At the r²SCAN level, CaZrO3 (space group P4mm) (on the lattice of PbZrO3) (remark: doubtful) shows a reciprocal of the direction-averaged inverse hole effective mass of 1.652 m0.
At the GGA-PBE level, ordered W<sub>0.5</sub>Mo<sub>0.5</sub>S<sub>2</sub> (space group P-6m2) (ε<sub>biax</sub> = +1.5% in the (0001) plane, all other strains zero) shows a reciprocal of the direction-averaged inverse hole effective mass of 0.638 m0.
According to GGA-PBE, Al7As6Sb (space group R3m) has a reciprocal of the direction-averaged inverse hole effective mass of 0.301 m0.
According to PBEsol+D3(BJ), ordered In<sub>0.5</sub>Al<sub>0.5</sub>P<sub>0.5</sub>As<sub>0.5</sub> (space group Pmm2) has a reciprocal of the direction-averaged inverse hole effective mass of 0.179 m0.
At the LDA level, ordered Mg<sub>0.25</sub>Zn<sub>0.75</sub>O (space group Cc) (biaxially strained by -1% in the (001) plane) shows a reciprocal of the direction-averaged inverse hole effective mass of 0.708 m0, an E<sub>strained</sub> − E<sub>unstrained</sub> of 1.083 meV/atom and a mean in-plane stress σ<sub>∥</sub> (positive = tensile) of -1.520 GPa.
According to GGA-PBEsol, cubic GaAs (P = 3 GPa) has a reciprocal of the direction-averaged inverse hole effective mass of 0.092 m0. In the lab, GaAs (F-43m) at ambient pressure shows a hole mass of 0.5 m_e (298 K).
According to r²SCAN, SiGe (space group P21/m) (-2% biaxial strain in the (001) plane) has a reciprocal of the direction-averaged inverse hole effective mass of 0.172 m0, an E<sub>strained</sub> − E<sub>unstrained</sub> of 10.88 meV/atom and a mean in-plane stress σ<sub>∥</sub> (positive = tensile) of -4.175 GPa.
According to r²SCAN, ordered Ga<sub>0.5</sub>Sc<sub>0.5</sub>N (space group Cm) has a reciprocal of the direction-averaged inverse hole effective mass of 1.711 m0.
At the optB88-vdW level, β-quartz GeO2 (space group P6222) (at 8 GPa) (remark: doubtful) shows a reciprocal of the direction-averaged inverse hole effective mass of 2.398 m0.
According to RPBE+U, HfGeO4 (space group I-4m2) has a reciprocal of the direction-averaged inverse hole effective mass of 4.029 m0.
According to LAK, t-Se (biaxially strained by +2% in the (0001) plane) has a reciprocal of the direction-averaged inverse hole effective mass of 0.459 m0. Measurements on unstrained Se (trigonal, P3121) find a hole mass of 1.4 m_e (density-of-states).
At the AM05 level, ordered Mg<sub>0.5</sub>Zn<sub>0.5</sub>O (space group P3m1) shows a reciprocal of the direction-averaged inverse hole effective mass of 0.851 m0.
According to revPBE+D3(BJ), As<sub>2</sub>Se<sub>3</sub> (space group C2/m) has a reciprocal of the direction-averaged inverse hole effective mass of 0.199 m0.
According to GGA-PBEsol, ordered Ga<sub>0.875</sub>Al<sub>0.125</sub>P (space group P-4m2) (biaxially strained by +2.4% in the (001) plane) has a reciprocal of the direction-averaged inverse hole effective mass of 0.210 m0, an E<sub>strained</sub> − E<sub>unstrained</sub> of 9.567 meV/atom and a mean in-plane stress σ<sub>∥</sub> (positive = tensile) of 3.082 GPa.
According to PBE+D3(BJ), ordered InSe<sub>0.5</sub>S<sub>0.5</sub> (space group P-6m2) (biaxially strained by +0.8% in the (0001) plane) has a reciprocal of the direction-averaged inverse hole effective mass of 0.144 m0, an E<sub>strained</sub> − E<sub>unstrained</sub> of 0.630 meV/atom and a mean in-plane stress σ<sub>∥</sub> (positive = tensile) of 0.644 GPa.
At the mBJ level, ordered Ge<sub>0.75</sub>Si<sub>0.25</sub>O<sub>2</sub> (space group R-3) shows a reciprocal of the direction-averaged inverse hole effective mass of 1.545 m0.